Li4CuV5O15Cl (space group P4)
functional: r²SCAN+U
μ_0M_s: 0.032 T

YCo12B6 (space group R-3m)
functional: r²SCAN
μ_0M_s: 0.60 T
spin polarization of the density of states at the Fermi level: -29 %
experiment: saturation moment per atom = 0.278 μB (SrNi12B6 type, polycrystal, average moment per Co)

Ba9Sb3N2 (space group P-3m1, #164)
functional: r²SCAN+rVV10
μ_0M_s: 0.025 T
spin polarization of the density of states at the Fermi level: 4 %

Am(CN2)Cl (space group P21/m, #11)
functional: r²SCAN
μ_0M_s: 0.93 T

Sr5Au2Sn (space group I4/mcm)
functional: r²SCAN
μ_0M_s: 0.011 T
spin polarization of the density of states at the Fermi level: -2 %

TiV3Te8 (space group R-3m, #166)
functional: r²SCAN+rVV10
μ_0M_s: 0.15 T
spin polarization of the density of states at the Fermi level: 53 %

KNiFe(PO4)2 (space group P21/c, #14)
functional: r²SCAN+U
μ_0M_s: 0.21 T

CsHgRuBr6 (space group C2, #5)
functional: r²SCAN+rVV10
μ_0M_s: 0.035 T

SrHgNpBr6 (space group P312, #149)
functional: r²SCAN+rVV10
μ_0M_s: 0.099 T

MnPdSi (space group Pnma, #62)
functional: r²SCAN
μ_0M_s: 0.90 T
spin polarization of the density of states at the Fermi level: -14 %

Th2Ni17-type Yb2Co17
functional: r²SCAN
μ_0M_s: 1.47 T
spin polarization of the density of states at the Fermi level: -73 %
experiment: saturation magnetisation = 0.99 T (Th2Ni17 type, 4.2 K)

Na3LiCuTeO6 (space group C2, #5)
functional: r²SCAN+U
μ_0M_s: 0.089 T

EuIr2Ge2 (space group I4/mmm, #139)
functional: r²SCAN
μ_0M_s: 0.88 T
spin polarization of the density of states at the Fermi level: 45 %

Na2VO(SO4)2 (space group P212121, #19)
functional: r²SCAN+U
μ_0M_s: 0.065 T

La3AgIn2 (space group P-3m1, #164)
functional: r²SCAN
μ_0M_s: 0.051 T
spin polarization of the density of states at the Fermi level: 17 %

ordered TiPdAuIn0.5Al0.5 (space group P-4m2, #115)
functional: r²SCAN
μ_0M_s: 0.048 T
spin polarization of the density of states at the Fermi level: -9 %